Computed values

According to DD-RSH-CAM, Nb on Dy's site in Dy2O3 (Ia-3) (on the 8a site with 6 O neighbours at a mean 2.28 Å) (remark: less sure for a partly filled d or f shell; a charge may not be stable; the host's gap may be too wide) has a (−/2−) defect level above the top of the valence band of 6.59 eV and a (−/2−) defect level below the bottom of the conduction band of 0.13 eV.
At the HSE06 level, W on Zn's site with added H near the interface of amorphous HfO2 on amorphous InGaZn4O7 (0.3 Å into the amorphous HfO2 from interface 1) (remark: one site in one model; shallow levels aren't counted; the passivant doesn't stay bonded at the defect; includes a wider rearrangement of the stack) shows a q for E_VBM ≤ EF ≤ E_CBM in a-InGaZn4O7 of 5 e.